DFT results

* cubic ZrIr$_{3}$(110)/perovskite GdScO$_{3}$(100) interface: r2SCAN+rVV10 shortest distance across 2.05 Å, interface dipole 0.42 eV
* orthorhombic SrBi$_{2}$Ta$_{2}$O$_{9}$(100)/cubic GaP(100) interface: r2SCAN+rVV10 shortest distance across 1.95 Å, interface dipole -0.52 eV